We ran r2SCAN+rVV10 on Fr2RbAsI6 (space group Fm-3m, no. 225) and found that its energy spacing of the two uppermost valence bands is 0.00 eV.